First-principles data

| Crystal | Space group | System | Method | Remark | Result |
|---|---|---|---|---|---|
| ZnO (wurtzite), In content 8.33% of cation sites, compensating cation vacancies 4.17% of cation sites | - | stress-free, Zn42In4O48 SQS supercell, one configuration | r2SCAN+rVV10 | - | average Bader charge of Zn 1.29 e; average Bader charge of In 1.86 e; average Bader charge of O -1.28 e |
| wurtzite GaN | P63mc | Li on Ga's site next to Sc on Ga's site, net spin 1 μB at charge -1 and 0 μB at charge -2 | r2SCAN + one-dimensional multiphonon theory with HSE06 coupling | from an extrapolated curve; other routes probably dominate; near or past the s-wave limit, so it only shows fast capture; such values missed their lab check badly, and real capture can be far faster | direct multiphonon hole capture cross-section at 300 K, charge state -2 7.3e-14 cm² |
| α-quartz SiO2 | P3221 | C on O's site next to Ga on Si's site, in its lowest form at each charge | DFT (r2SCAN) | the supercell may bias an open shell's anisotropy; not checked against measurements | min eig(Pij), elastic dipole tensor, q = -1, EF − E_VBM = 0 (positive for expansion) 1.4 eV; second-largest principal value of the elastic dipole tensor Pij at q = -1 with the Fermi level at the valence band edge (positive sign for expansion) 3.8 eV; maximum eigenvalue of the elastic dipole tensor Pij for q = -1 and EF = E_VBM (positive = expansive) 9.3 eV |
| Ge(100)-(2×1), with one OH and one H on each dimer, and every OH on the same side of the row | - | C atom (in C9H17N2Zr; bonded to H, 2 C and Zr; one of 5 alike) of the adsorbed product of the step O-H* + ZrCp(NMe2)3 → O-Zr(C5H5)(NMe2)2* + HNMe2, coverage 0.78 per nm² | r2SCAN ΔSCF on r2SCAN+rVV10 geometries | not checked against measurements; the product may have lower forms | C 1s core-level shift (CLS) vs. C bonded to H, 2 C and Zr in gas-phase ZrCp(NMe2)3 -0.47 eV; initial-state part of the C 1s shift (relative to C bonded to H, 2 C and Zr in gaseous ZrCp(NMe2)3) 0.47 eV; final-state (screening) part of the C 1s shift (relative to C bonded to H, 2 C and Zr in gaseous ZrCp(NMe2)3) -0.94 eV |
| rock-salt MgO | - | interstitial Na atom, net charge +1 per defect, number density 1 x 10^20/cm^3, scattering by free charge carriers excluded | PBEsol (partly with r2SCAN force constants) + T-matrix and Boltzmann transport | the same calculation in r2SCAN missed its lab check on dopants that give free carriers; the defect's scattering is probably a little low; may not be converged in the phonon mesh | LTC at 300 K with the defect modelled as massless and altering only the interatomic force constants 33.7 W/(m·K) |
| O interstitial near the SiO2/4H-SiC(11-20) interface | - | d = 3.5 Å into a-SiO2 (interface 1), coordination 1 O + 1 Si for charge +1 and 2 Si for charge -2 | HISS | one site in one model; not converged with the cell's size; its depth differs with its charge; the same calculation in HSE06 missed its lab check | 0/-2 CTL referenced to the 4H-SiC VBM 1.35 eV |
| TiSi2 | Cmcm, orthorhombic | free-standing [001] nanowire (d = 0.45 nm), wire stoichiometry TiSi3, 4 atoms in the 1D unit cell | DFT (r2SCAN) | partly reconstructed from the ideal cut; magnetic here, unlike the bulk, perhaps spuriously | g(EF), electronic density of states per atom at the Fermi level 0.494 states/(eV atom) |
| pristine Si0.5Ge0.5(100) with buckled dimers in a p(2×2) arrangement | - | C atom (in CH3; bonded to 3 H, and to Si of the surface) of reacted AlMe2(OiPr) (split into C4H10AlO (on Ge and Si) and CH3 (on Si)), coverage 0.82 × 10¹⁴ cm⁻² | r2SCAN ΔSCF on r2SCAN+rVV10 geometries | its lab check passed, but had no case like this; one random arrangement of the alloy; other products may be lower | EB(C 1s) (adsorbate-free surface E_vac = 0, calibrated to one experimental line) 288.95 eV |
| vacuum-separated HfO2 (010) slab containing 6 cation planes and constructed from the non-centrosymmetric orthorhombic structure (space group Pca2_1) | - | P ∥ c, 3 H2O(ads) per face, 26 Å² cell | HSE06 on r2SCAN+rVV10 geometries | not checked against measurements; the bare film is only metastable; some molecules are loosely bound and turn easily; sensitive to the arrangement of H | change in ionization potential relative to the bare film (from the bulk VBM, averaged over both surfaces) -1.36 eV |
| bare Ir(111) slab | - | C atom (in C8H20N2Si; bonded to 3 H and C; one of 4 alike) of reacted SiH2(NEt2)2 (split into C8H20N2Si (on Ir) and 2 × H (on Ir)), coverage 0.63 × 10¹⁴ cm⁻² | PBEsol ΔSCF on r2SCAN+rVV10 geometries | not checked against measurements; other products may be lower; a charge-transfer final state, so the main line may lie higher | core-level C 1s binding-energy shift (relative to C bonded to 3 H and C in gaseous SiH2(NEt2)2, after adding the adsorbate-free surface's work function) 0.16 eV |
| Ge–Ge bond rupture on H₂O attack in aqueous medium (germanium represented by the cluster Ge(GeH3)(OH)2–GeH3) | - | direct path (no adduct), 1 extra explicit water, pure water | ωB97M-V/SMD//B3LYP-D4 | this method missed its lab check; ωB97M-V's barriers for Ge and SiGe are far above those from measured etch rates | ΔG‡(25 °C, largest rise from reactants or any earlier minimum) 153.3 kJ/mol; per-bond log10 TST rate (rate in s⁻¹) in water alone at T = 25 °C -14.1 |
| 2H-MoTe2 | P6_3/mmc, hexagonal | substitutional Br impurity at the Te site, chemical potentials referenced to the elemental phases | rev-vdW-DF2 with HSE06 band edges | not checked against measurements | defect formation energy at mid-gap 0.32 eV; energetically most favorable charge state, Fermi level halfway between VBM and CBM 1 e |